Simulation summary

| compound | symmetry | system | functional | remark | εs | expt. |
|---|---|---|---|---|---|---|
| Y₂HfGeO₇ | Cm | -0.8% axial strain in the [010] direction | PBEsol | - | 10 | - |
| ordered Sn₀.₅Ge₀.₅O₂ | P-42₁m | - | PBE | doubtful | 16 | - |
| ordered SnS₁.₅Se₀.₅ | P3m1 | under 0.5 GPa pressure | PBE+D3(BJ) | doubtful | 17 | - |
| ordered AlSb₀.₇₅P₀.₂₅ | P-43m | +3% axial strain in the [111] direction | PBEsol | doubtful | 13 | - |
| wurtzite AlN | - | constrained to the GaN lattice | PBEsol | - | 10 | unstrained AlN (hexagonal, P63mc): static permittivity = 8.5 |
| zinc blende BeSe | F-43m | applied [110]–[001] shear of +1.5% | PBEsol | - | 8 | - |
| ordered Sn₀.₅Si₀.₅O₂ | Cmmm | constrained to the TiSiO₄ lattice | PBE | - | 11 | - |
| cubic ZrO₂ | - | - | PBEsol | - | 40 | static permittivity = 29.3 (cubic) |
| willemite-II Si₃N₄ | - | under biaxial strain of +2% in the (001) plane | PBE | - | 10 | unstrained Si3N4 (amorphous): static permittivity = 7.5 |
| KBr | Fm-3m | constrained to the KCl lattice | PBE | - | 4 | unstrained KBr (B1, Fm-3m): static permittivity = 4.9 (10^2 to 10^10 Hz) |
| La2ScAlO6 | R-3 | +0.8% biaxial strain in the (0001) plane | PBEsol | - | 33 | - |
| cubic TiO₂ | Fm-3m | under 6 GPa pressure | PBE | - | 1340 | TiO2 (rutile, P42/mnm) at ambient pressure: static permittivity = 100 (298 K) |
| cubic BaZrO₃ | - | +1.5% biaxial (001) strain at constant perpendicular cell length | LDA | - | 76 | unstrained BaZrO3 (Pm-3m): static permittivity = 43 (ceramic, at 1 MHz) |
| MgCd2Te3 | P3m1 | +2% biaxial strain in the (0001) plane, other dimensions held | PBEsol | doubtful | 11 | - |
| zinc blende GaN | F-43m | +0.75% axial strain in the [111] direction | PBE | - | 11 | unstrained GaN (zincblende, F-43m): static permittivity = 9.4 (300 K) |
| TiSiO₄ | F-43m | - | PBEsol | - | 5 | Ti0.5Si0.5O2 (alloy): static permittivity = 23 (sol-gel film calcined at 600 C, 0.5 kHz to 13 MHz, approximate) |